Simulation summary

## M-phase (P21/c) ZrO2 (-111) film with 6 layers of metal ions and vacuum on both sides, Sr-doped at the slab center, 1 Sr on Zr sites and 1 oxygen vacancy per 44 Å², unpassivated
LDA on r2SCAN+rVV10 geometries results
remark: not checked against measurements
energy to dissolve NaCl-structure SrO in the host and precipitate monoclinic ZrO2: 1.470 eV per Sr
absolute value of the change in the vacuum potential jump on dopant incorporation: 0.03 eV

## a-HfO2 slab with 6.7 surface OH per nm², reaction O-H* + Ru(EtCp)(NC4H4) → O-Ru(EtCp)* + pyrrole (Ru(EtCp)(NC4H4) = (ethylcyclopentadienyl)(pyrrolyl)ruthenium), A = 1.19 nm², P = 10 Pa
transition-state theory on optB88-vdW//r2SCAN+rVV10 results
remark: r2SCAN+rVV10 missed its lab check on sticking probabilities; one patch of a glass that a learned potential made
kB T² d ln k/dT for the reaction from the adsorbed state at 250 °C: 1.52 eV
common logarithm of the forward reaction rate coefficient (per second, from the adsorbed state) at 250 °C: -2.3
log10 of the back-reaction rate constant in s⁻¹ at 250 °C: 12.3
log10 of the probability of reaction per gas-surface collision at 250 °C: -4.4

## gaseous AlI3, 10 Pa diluted in 100 Pa N2
unimolecular rate theory on r2SCAN-D4//PBE0-D3(BJ) results
remark: the same calculation in ωB97M-V missed its lab check on main-group rates; faster routes may be missing
log k upper limit (base 10, k in s⁻¹) for total one-step unimolecular decomposition at 100 °C: -29.5
log k upper limit (base 10, k in s⁻¹) for total one-step unimolecular decomposition at 200 °C: -20.4
log k upper limit (base 10, k in s⁻¹) for total one-step unimolecular decomposition at 300 °C: -14.8
log k upper limit (base 10, k in s⁻¹) for total one-step unimolecular decomposition at 400 °C: -10.9

## gas-phase dissociative ionization e⁻ + SrCp2 → SrCp⁺ + Cp + 2 e⁻
B2GP-PLYP-D3(BJ)//ωB97X-D3(BJ) results
remark: not checked against measurements
0 K thermochemical threshold energy: 8.82 eV

## amorphous Si2N2O functionalized with NH2 at 1.7/nm², OH at 3.4/nm² and NH at 3.4/nm², reaction NH2* + aniline → NHPh* + NH3, surface cell area 1.18 nm²
ωB97M-V//r2SCAN+rVV10 results
remark: r2SCAN+rVV10 missed its lab check on barriers; a lower path may exist; its edge-sharing tetrahedra may be unusually reactive; one patch of a glass that a learned potential made; the slab has a lower form
transition-state energy relative to the adsorbed state: 1.66 eV
ΔETS (vs. separated reactants): 0.82 eV

## Ru (ruthenium metal) [Fm-3m, No. 225], Ta substituting for Ru at an intrinsic stacking fault (ISF) on (111)
r2SCAN (VASP) results
remark: not checked against measurements
E_seg at the site nearest the fault plane, negative for binding: 0.213 eV
E_seg at the most stable site near the fault, negative for binding: -0.047 eV

## bare TiN(100), bis(ethylcyclopentadienyl)ruthenium adsorbed on a full inhibitor layer of chlorotrimethylsilane (bound by SiMe3Cl → SiC3H9* + Cl*; 2.2 per nm²), 1.78 nm² cell
transition-state theory on rev-vdW-DF2//r2SCAN+rVV10 results
remark: not checked against measurements; with estimated vibrations
kB T² d ln k_des/dT for molecular desorption at 250 °C: 0.59 eV
common logarithm of k_des in s⁻¹ for the molecularly adsorbed species leaving intact at 150 °C: 11.2
common logarithm of k_des in s⁻¹ for the molecularly adsorbed species leaving intact at 250 °C: 12.5

## NiAl (nickel monoaluminide) [Pm-3m, No. 221], unsupported (110) film with a thickness of 3.04 nm, made, 15 monolayers
r2SCAN results
optimized spacing between layers 1 and 2, counted from the top surface: 2.016 Å
optimized spacing between layers 2 and 3, counted from the top surface: 2.014 Å
optimized spacing between layers 3 and 4, counted from the top surface: 2.030 Å

## amorphous In-Zn oxide (In:Zn = 1:1), O atom (bonded to 3 In and 1 Zn; 3.51 Å from the defect) at interstitial H (charge -1; as a hydroxyl; nearest metals Zn at 2.3 Å, In at 2.5 Å, In at 2.6 Å, In at 2.8 Å and In at 2.8 Å)
r2SCAN results
remark: such values missed their lab check; a learned potential made the glass; metals trap two of the electrons, and in HSE06 such forms are almost never as stable as charge +1; includes a lasting rearrangement of the glass
¹⁷O quadrupole coupling constant (C_Q): 2.01 MHz
EFG asymmetry parameter η: 0.49

## surface obtained from bare a-InGaZnO4 by exchanging 0.9 O per nm² for 2 F apiece, reaction O(surface) + 2 HF(g) → 2 F(surface) + H2O(g), 1.16 nm² supercell
HSE06//r2SCAN+rVV10 results
remark: not checked against measurements; one patch of a glass that a learned potential made
coverage-averaged reaction energy, 0 → this coverage: -1.67 eV

## LuSi (lutetium monosilicide) [Cmcm, No. 63], c < a < b setting
PBEsol + Boltzmann transport with electron-phonon scattering results
remark: the same calculation in r2SCAN missed its lab check on Hall coefficients for a constant mean free path; so anisotropic that a polycrystal's value can lie far from the mean
ordinary RH (B ∥ a, B → 0, 295 K): 0.730 ×10⁻¹⁰ m³/C
ordinary low-field Hall coefficient RH for B ∥ b at 295 K (negative for electrons): 2.06 ×10⁻¹⁰ m³/C
ordinary Hall coefficient R0 in the low-field limit (T = 295 K, H ∥ c, negative for electrons): 6.45 ×10⁻¹⁰ m³/C
direction-averaged ordinary low-field Hall coefficient RH at 295 K (negative for electrons): 3.08 ×10⁻¹⁰ m³/C
phonon-limited Hall mobility at 295 K from direction-averaged transport coefficients: 17 cm2/V·s

## gas-phase dissociative ionization e⁻ + MoO2(NMe2) → MoO2⁺ + NMe2 + 2 e⁻
CCSD(T)//ωB97X-D3(BJ) results
remark: not checked against measurements; some of this molecule's thresholds have a large triples correction
0 K thermochemical threshold energy: 12.49 eV

## a-In–Ga–Zn–O with cation ratio In:Ga:Zn = 1:2:1, O atom (bonded to 1 In and 3 Ga; 3.27 Å from the defect) at an O vacancy (charge +2; the missing O was bonded to 1 In and 2 Ga; nearest metals In at 1.8 Å, Ga at 1.9 Å, Ga at 2.2 Å, Ga at 3.5 Å and Zn at 3.7 Å)
r2SCAN results
remark: such values missed their lab check; a learned potential made the glass; includes a lasting rearrangement of the glass; the sign means little, as η is near 1
¹⁷O quadrupole coupling constant (C_Q): 2.65 MHz
EFG asymmetry parameter η: 0.99

## process e⁻ + B(CF3) → B⁻ + CF3 (DEA, gas phase)
ωB97M-V//ωB97X-D3(BJ) results
remark: not checked against measurements
0 K thermochemical threshold energy: 3.13 eV

## clean (110) facet of Mo, MoCl5 adsorbed on a full inhibitor layer of pinacolborane (bound by HBpin → BC6H12O2* + ½ H2; 2.6 per nm²), surface cell area 1.54 nm²
transition-state theory on r2SCAN+rVV10 results
remark: not checked against measurements; each molecule is taken to wait as the bound ion; the adsorbed precursor is ionized, so this holds only at about one per cell; with estimated vibrations
kB T² d ln k_des/dT for molecular desorption at 400 °C: 2.08 eV
log10 of the frequency factor for molecular desorption in s⁻¹ at 400 °C: 16.8
common logarithm of k_des in s⁻¹ for the molecularly adsorbed species leaving intact at 250 °C: -3.3
common logarithm of k_des in s⁻¹ for the molecularly adsorbed species leaving intact at 400 °C: 1.2
common logarithm of k_des in s⁻¹ for the molecularly adsorbed species leaving intact at 550 °C: 4.1

## Pca2_1 Hf0.5Zr0.5O2:(La,Gd) with 3.12% La and 3.12% Gd on the cation sublattice and 1.56% charge-compensating V_O on the O sublattice, mechanically free, single Hf15Zr15LaGdO63 SQS, monodomain, long axis as 1, polarization as 3, sign of P taken from the fluorite reference
LDA results
remark: not checked against measurements
elastic tensor component C44: 86 GPa
elastic tensor component C55: 88 GPa
elastic tensor component C66: 120 GPa

## SiH2SiH2 dissociation (SiH2SiH2* → 2 SiH2*) on the Si termination of IrSi(011) (b < a < c setting)
r2SCAN+rVV10//rev-vdW-DF2 results
remark: the same calculation in rev-vdW-DF2 missed its lab check; an adsorbate has partly split; a pose with a barely broken bond is lower
transition-state energy relative to the adsorbed reactant: 0.47 eV

## gaseous SiH3Cl, name: chlorosilane
CCSD(T)//ωB97X-D3(BJ) results
remark: the ion is at best metastable
adiabatic electron affinity Eea: -0.38 eV

## wurtzite ZnO with Li on 4.17% of the cation sites and In on 4.17% of the cation sites, stress-free, one quasi-random Zn44Li2In2O48 cell
r2SCAN+rVV10 results
effective coordination number of oxygen: 4.0
mean bond distance of O to its bonded neighbours: 1.971 Å

## Al3Ti (titanium trialuminide) [I4/mmm, No. 139], (103) surface plane, outer planes as cut: Al/Al/Al/Ti at depths of 0.0/0.6/1.1/1.7 Å, axes: 3.8 × 3.8 × 8.6 Å
r2SCAN+rVV10//rev-vdW-DF2 results
remark: not checked against measurements
electron work function: 3.94 eV

## aqueous cleavage of the Si-N bond of Si(NH2)3-NHSiH3 (a cluster model of silicon nitride) by HO2⁻ (keeping its O-O bond), associative pathway, 3 additional explicit waters, etchant concentration 1 mol/L
ωB97M-V/SMD//B3LYP-D4 results
remark: this method missed its lab check; ωB97M-V's Si-N barriers are far below those from measured etch rates
effective activation Gibbs energy at 25 °C (maximum rise above the lowest preceding minimum, reactants included): 62.7 kJ mol⁻¹
log10 of the Eyring rate constant per bond (s⁻¹) at 25 °C and 1 M etchant: 1.8
log10 k_Eyring (second order, per bond, k in L mol⁻¹ s⁻¹, dilute limit, 25 °C): 1.8

## clean Cu(111) single-crystal surface, ordered monolayer of the thiol C6HF5S (R-SH → RS* + ½ H2, R = pentafluorophenyl), areal density 3.64 nm⁻², 2-molecule supercell
rev-vdW-DF2 results
remark: this kind of calculation missed its lab check; without the metal adatoms that real thiolates bind
monolayer thickness (top atom of the uncoated surface to top atom of the molecules, excluding H): 6.4 Å

## a shorted capacitor of tetragonal (P4mm) BaTiO3 (001) between Pt(001) electrodes, 16 cation planes thick, ending in TiO2 below and BaO above, fcc Pt strained to fit the film, abrupt single-domain model, polarized toward the top interface, reached by spontaneous reversal from the opposite polarity, planes counted from the interface that the polarization points away from
r2SCAN+rVV10 results
remark: not checked against measurements
out-of-plane polar displacement of cations relative to anions in cation layer 1: 0.07 Å
out-of-plane polar displacement of cations relative to anions in cation layer 2: 0.16 Å
out-of-plane polar displacement of cations relative to anions in cation layer 3: 0.16 Å
out-of-plane polar displacement of cations relative to anions in cation layer 4: 0.15 Å
out-of-plane polar displacement of cations relative to anions in cation layer 5: 0.16 Å
out-of-plane polar displacement of cations relative to anions in cation layer 6: 0.15 Å

## zinc-blende BP [F-43m], S on P's site, charge +1, no free-carrier scattering
HSE06 (partly with r2SCAN force constants) + T-matrix and Boltzmann transport results
remark: the same calculation in r2SCAN missed its lab check on dopants that give free carriers
lattice thermal conductivity at room temperature for a defect concentration of 1 × 10¹⁷ cm⁻³: 536 W m-1 K-1
lattice thermal conductivity κL (300 K, 1e18 defects/cm³): 535 W m-1 K-1
lattice thermal conductivity at room temperature for a defect concentration of 1 × 10¹⁹ cm⁻³: 533 W m-1 K-1
lattice thermal conductivity at room temperature for a defect concentration of 1 × 10²⁰ cm⁻³: 511 W m-1 K-1
κL at room temperature with 1 × 10²¹ defects/cm³: 388 W m-1 K-1